Simulation summary

According to DFT (LDA), a (010)-oriented surface of orthorhombic OsTe2 (osmium telluride) (Pnnm) (film thickness 12.8 Å) (remark: doubtful: it includes the strain energy of another functional's geometry) has a surface energy γ of 1.36 J m⁻². At the HSE03+SOC level, a (010)-oriented surface of monoclinic Cs2PbZn2S4 (cesium lead zinc sulfide) (C2/m) (film thickness 8.1 Å) shows a calculated minimum direct band gap of 2.319 eV. At the DFT-PBEsol level, a (10-10) surface slab of Fe3Al intermetallic (approximately 9 Å in thickness, {10-10}-oriented in the parent hexagonal frame, nickel in place of the outermost iron) shows a density of states N(E) averaged over approximately E_F ± 0.2 eV of 0.908 states/eV per atom, a spin polarisation of the electronic states near the Fermi level of -37.28 % and a maximum local spin moment of 2.327 μ_B. At the hybrid DFT (HSE06) level, the (010) surface of CrPd2Au6 (C2/m) (7.9 Å film) (remark: not the ground state; doubtful: it includes the strain energy of another functional's geometry) shows a surface energy γ of 1.15 J m⁻². At the DFT (LDA) level, a neutral Si vacancy (site 6 of 6) in SnSi3 (P3m1) (32-atom cell) shows a density of states N(E) averaged over approximately E_F ± 0.4 eV of 0.191 states/eV per atom. According to HSE12s, a (010)-oriented surface of orthorhombic Sr3InAlSi2 (strontium indium aluminum silicide) (Imm2) (film thickness 11.9 Å) (remark: doubtful: it includes the strain energy of another functional's geometry) has a surface energy γ of 0.82 J m⁻². According to vdW-DF3-opt1, a neutral Si vacancy (site 8 of 8) in GeSi11 (Fmm2) (36-atom cell, Ge-rich) has an E_form of 3.29 eV. According to DFT (r2SCAN), a (001)-oriented surface of monoclinic Nb2NiGe2 (niobium nickel germanide) (C2/m) (film thickness 8.2 Å) has a WF of 4.09 eV. According to MS-B86bl, hexagonal TiPdAl intermetallic (P6_3/mmc) (remark: doubtful: it includes the strain energy of another functional's geometry) has an E_form of -0.74 eV atom⁻¹. According to DFT (r2SCAN), a neutral In vacancy in MgSc2In (Pmmm) (32-atom cell) has a mean outward relaxation of the nearest neighbours around the defect of 0.010 Å and a largest displacement of a host atom of 0.081 Å. According to DFT (r2SCAN), a (10-10)-oriented surface of hexagonal Sc3Au2CuZn3 intermetallic (P-62m) (film thickness 18.2 Å) has an average nearest-neighbor distance of 2.632 Å, a z_max − z_min of the slab's atomic positions of 16.61 Å and a closest atom–atom distance of 2.484 Å. At the DFT (r2SCAN) level, InRhO3 perovskite(001) surface (film thickness 10.5 Å) shows a calculated minimum direct band gap of 0.973 eV. At the DFT-PBEsol level, a (101)-oriented surface of tetragonal Hf5Fe4Pd intermetallic (P4/mmm) (film thickness 9.1 Å) shows a surface energy γ of 2.74 J m⁻². According to LAK, orthorhombic Ba3MgGe2 (barium magnesium germanide) (Ibam) (remark: doubtful: it includes the strain energy of another functional's geometry) has an E_form of -0.44 eV atom⁻¹. At the hybrid DFT (HSE06) level, V_{O} (q = 0) (site 4 of 6) in triclinic RbMnO2 (rubidium manganese oxide) (P-1) (24-atom simulation cell) (remark: not the ground state; doubtful: the run may have ended in a false, metastable or unconverged electronic or spin state) shows a calculated widest gap in the density of states around E_F of 1.422 eV and a calculated gap between the highest occupied and lowest unoccupied levels of 1.422 eV. At the DFT-PBEsol level, Ag_{Hg} (site 3 of 5) in trigonal Hg5ZnTe6 (mercury zinc telluride) (P3m1) (1 of 15 replaced) shows an energy of substitution of 0.43 eV. According to DFT (r2SCAN), orthorhombic Hf8InGaAl2N4 (Imm2) has a mean In–neighbor distance (12 nearest neighbors) of 3.091 Å. At the DFT-PBEsol level, tetragonal MgZr2Ti intermetallic (P4/mmm) (remark: without LO-TO splitting) shows a highest optical phonon frequency at Γ of 253 cm-1. According to DFT (r2SCAN), a (100) film of BeCN2 (about 9 Å thick (on the ordered crystal's own axes)) has a CBM depth below vacuum of 1.98 eV. At the CAM-B3LYP level, a neutral Mg vacancy in Mg2InAl3O8 (C2/m) (28-atom cell) shows a calculated gap between the highest occupied and lowest unoccupied levels of 4.390 eV, a net spin magnetization integrated over the cell of 2 μ_B and a maximum local spin moment of 0.518 μ_B. According to DFT-PBEsol, tetragonal Cd5OS4 (I-4m2) has an electron effective mass m* of 0.09 m₀. According to DFT (LDA), a 2D sheet of tetragonal Ni5SiSe2 (I4/mmm) (layer count 2) has a WF of 4.85 eV. According to PET-OMat-S (machine-learned potential), monoclinic Pd3Ag8 intermetallic (C2/m) has an average volume per atom of 17.0 A^3/atom. According to DFT (r2SCAN), Cl_{O} (site 4 of 4) in orthorhombic Ba3Sn2O7 (barium tin oxide) (Cmmm) (1 of 14 replaced) (remark: doubtful) has a cell parameter along the b axis of 25.43 Å.